Calculated properties

Compound	Space group	Case	Theory	Remark	Result
WMoSe₄	-	sheet	optB88-vdW	-	hole mass (harmonic mean over directions) 0.556 m_e
monoclinic InGaO₃	No. 12	at 2.5 GPa	DFT-LDA	doubtful	hole mass (harmonic mean over directions) 5.115 m_e
SrPbSnTiO₆	No. 82	under biaxial strain of -1.5% in the (100) plane	DFT-LDA	doubtful	hole mass (harmonic mean over directions) 1.358 m_e
TiSiC₂	No. 160	lattice parameters set to ZrSiC₂ values	GGA-PBEsol	doubtful	hole mass (harmonic mean over directions) 0.674 m_e
Sc₂InAlN₄	No. 166	-	GGA-PBE	-	hole mass (harmonic mean over directions) 0.634 m_e
LaScTa₂O₈	No. 8	-	GGA-PBE	doubtful	hole mass (harmonic mean over directions) 5.195 m_e
Ba₂MgF₆	No. 164	-	GLLB-SC	-	hole mass (harmonic mean over directions) 2.435 m_e
HfZrTi₂S₈	No. 6	under biaxial strain of -3.6% in the (001) plane	GLLB-SC	-	hole mass (harmonic mean over directions) 0.346 m_e
CdI2-type hafnium disulfide	-	under biaxial strain of -1.5% in the (0001) plane	GGA-PBE	-	hole mass (harmonic mean over directions) 0.597 m_e
YAuOS	No. 156	-	GGA-PBEsol	doubtful: the gap is so narrow that the bands may be inverted	hole mass (harmonic mean over directions) 1.070 m_e
wurtzite SiGe	P63mc	-	GGA-PBE	-	hole mass (harmonic mean over directions) 0.150 m_e
Sc₂AlN₃	No. 71	-	r²SCAN+rVV10	-	hole mass (harmonic mean over directions) 0.400 m_e
Al₇As₄Sb₃	No. 160	-	GGA-PBE	-	hole mass (harmonic mean over directions) 0.245 m_e
In₂SeS	-	sheet	GGA-PBE	-	hole mass (harmonic mean over directions) 4.653 m_e
GeBiSb3S7	P3m1	-	DFT-LDA	-	hole mass (harmonic mean over directions) 0.342 m_e
alpha-gallium phosphate	-	under biaxial strain of -1.5% in the (0001) plane	GGA-PBE	doubtful: the differences between the cells may be largely numerical noise or rounding	hole mass (harmonic mean over directions) 8.683 m_e
ScInAlN₃	No. 156	+1.5% uniaxial deformation along [112̄0], cell otherwise fixed	r²SCAN	-	hole mass (harmonic mean over directions) 0.810 m_e; energy relative to the unstrained cell 3.075 meV/atom; uniaxial stress, positive in tension 5.979 GPa
lead titanate	No. 38	-	GLLB-SC	-	hole mass (harmonic mean over directions) 0.583 m_e
Ta₂Nb₄S₁₅	No. 8	-	rSCAN	doubtful	hole mass (harmonic mean over directions) 1.813 m_e
InGaN₂	No. 166	-	GGA-PBE	doubtful	hole mass (harmonic mean over directions) 0.620 m_e
Ga₂AlPAs₂	No. 119	under biaxial strain of -3.6% in the (100) plane	DFT-LDA	-	hole mass (harmonic mean over directions) 0.195 m_e; energy relative to the unstrained cell 30.32 meV/atom; mean in-plane stress, positive in tension -6.355 GPa
HfZr2TiO8	P-42m	-0.75% biaxial strain in the (001) plane	GGA-PBE	doubtful	hole mass (harmonic mean over directions) 2.529 m_e
GaAsP₂Te₆	No. 4	-	SCAN	doubtful: the gap is so narrow that the bands may be inverted	hole mass (harmonic mean over directions) 0.312 m_e
RbGeBrI2	Cm	+3.6% uniaxial strain along [001], other dimensions held	PBE+D3(BJ)	-	hole mass (harmonic mean over directions) 0.146 m_e
In₃GaTeSe₃	No. 6	under biaxial strain of -0.75% in the (001) plane	r²SCAN+D3(BJ)	-	hole mass (harmonic mean over directions) 0.238 m_e; energy relative to the unstrained cell 0.939 meV/atom; mean in-plane stress, positive in tension -0.652 GPa
Mg₃Zn₅O₈	No. 6	-2% [001] uniaxial strain	DFT-LDA	-	hole mass (harmonic mean over directions) 0.731 m_e; energy relative to the unstrained cell 1.717 meV/atom; uniaxial stress, positive in tension -2.252 GPa
K₂La₂Zr₃O₁₀	No. 139	-	GGA-PBE	doubtful	hole mass (harmonic mean over directions) 2.112 m_e
GeSi₂O₆	No. 5	-	GGA-PBE	doubtful	hole mass (harmonic mean over directions) 3.336 m_e
delafossite-type copper tantalum nitride	-	ε_biax = +1.6% in the (101̄0) plane, all other strains zero	GGA-PBE	-	hole mass (harmonic mean over directions) 0.347 m_e; energy relative to the unstrained cell 9.301 meV/atom; mean in-plane stress, positive in tension 7.851 GPa
AgAlO2	P63/mmc	+0.5% biaxial strain in the (0001) plane	GGA-PBEsol	doubtful	hole mass (harmonic mean over directions) 1.998 m_e
cubic perovskite lead hafnate	-	-	GGA-PBE	doubtful	hole mass (harmonic mean over directions) 1.686 m_e
Tl₂CdSnTe₄	No. 121	-1.5% [110] uniaxial strain	DFT-LDA	doubtful: the gap is so narrow that the bands may be inverted	hole mass (harmonic mean over directions) 0.421 m_e